DFT results

Within r²SCAN, tetragonal Mg2AgCd8 (P4/mmm) is found to have a net magnetization of 0.00 μ_B/atom.
orthorhombic SiS2 (Ibam) was studied in rev-vdW-DF2, where its net magnetization equals 0.00 μ_B/atom.
Within r2SCAN+U, monoclinic lanthanum(III) molybdate (C2/c) is found to have a net magnetization of 0.00 μ_B/atom.
tetragonal InAlBi2 (I-42d) was studied in r2SCAN+rVV10, where its net magnetization equals 0.00 μ_B/atom.